Simulation summary

compound & space group & method & calculated band gap [eV] \\
\hline
Zn2In4Se5S3 & Pm & r²SCANh & 0.91 \\